β-silicon nitride, Mg–Al defect pair (Mg_Si–Al_Si), charge 0, spin 1/2, about C1 symmetry, nucleus: Si with 4 N at 1.72 to 1.74 Å, 1.73 Å from the atom with the most spin, mean of 2 alike by DD-PBE0 on HSE06 geometries (remark: the isotropic part lacks core polarization) -> isotropic HFCC of ²⁹Si 27.4 MHz, ²⁹Si anisotropic HFCC A_aniso (A∥ = A_iso + 2A_aniso) 0.30 MHz
zinc-blende silicon carbide, B–B defect pair (B_Si–B_Si), 3C polytype, charge -1, spin 1/2, about Cs symmetry, nucleus: Si with 4 C at 1.88 to 1.90 Å, 4.92 Å from the atom with the most spin, mean of 2 alike by PBEsol on HSE06 geometries (remark: the isotropic part lacks core polarization) -> isotropic HFCC of ²⁹Si -10.4 MHz, ²⁹Si anisotropic HFCC A_aniso (A∥ = A_iso + 2A_aniso) -2.35 MHz
diamond cubic Si (space group Fd-3m), Au on Si's site next to interstitial vanadium (V, which isn't a vacancy), charge -1, spin 3/2, about C3v symmetry, nucleus: Si with 4 Si at 2.32 to 2.43 Å and 1 V at 2.49 Å, 2.49 Å from the atom with the most spin, mean of 3 alike by PBEsol on HSE06 geometries (remark: sensitive to the k-mesh; the isotropic part lacks core polarization) -> isotropic HFCC of ²⁹Si 7.04 MHz, ²⁹Si anisotropic HFCC A_aniso (A∥ = A_iso + 2A_aniso) 0.88 MHz